Simulation summary

NiLaSi2 (Cmcm, No. 63) / r²SCAN / blueshift of the highest-frequency Raman-active mode under 1% linear compression: 21.7 cm^-1
AlGe2Bi (Cc) / r²SCAN+rVV10 / blueshift of the highest-frequency Raman-active mode under 1% linear compression: 15.4 cm^-1
NiHfGe (Pnma, No. 62) / r²SCAN / blueshift of the highest-frequency Raman-active mode under 1% linear compression: 15.3 cm^-1
Co2HfSi2 (I4/mmm, No. 139) / r²SCAN / blueshift of the highest-frequency Raman-active mode under 1% linear compression: 28.1 cm^-1
In3CuSb2Te2 (P-4m2, No. 115) / r²SCAN+rVV10 / blueshift of the highest-frequency Raman-active mode under 1% linear compression: 6.61 cm^-1
defect chalcopyrite In2ZnTe4 / r²SCAN+rVV10 / blueshift of the highest-frequency Raman-active mode under 1% linear compression: 6.43 cm^-1
Co4Zr4Ge7 (I4/mmm, No. 139) / r²SCAN / blueshift of the highest-frequency Raman-active mode under 1% linear compression: 12.5 cm^-1
RuSi4P4 (P1, No. 1) / r²SCAN / blueshift of the highest-frequency Raman-active mode under 1% linear compression: 15.5 cm^-1
La2Pt4ZnSi3 (P-4m2) / r²SCAN / blueshift of the highest-frequency Raman-active mode under 1% linear compression: 21.4 cm^-1
NiIr3Si2 (P-4m2) / r²SCAN / blueshift of the highest-frequency Raman-active mode under 1% linear compression: 23.9 cm^-1
ZnEr2Ge3 (Fmmm, No. 69) / r²SCAN / blueshift of the highest-frequency Raman-active mode under 1% linear compression: 7.21 cm^-1
AlGe2As (I-42d) / r²SCAN+rVV10 / blueshift of the highest-frequency Raman-active mode under 1% linear compression: 12.0 cm^-1
Al5AgS8 (F-43m, No. 216) / r²SCAN / blueshift of the highest-frequency Raman-active mode under 1% linear compression: 19.1 cm^-1
W2Si (I4/mcm, No. 140) / r²SCAN / blueshift of the highest-frequency Raman-active mode under 1% linear compression: 20.7 cm^-1
ZnTi2Ge3 (Amm2, No. 38) / r²SCAN / blueshift of the highest-frequency Raman-active mode under 1% linear compression: 14.0 cm^-1
MoAlGe (Fdd2) / r²SCAN / blueshift of the highest-frequency Raman-active mode under 1% linear compression: 17.0 cm^-1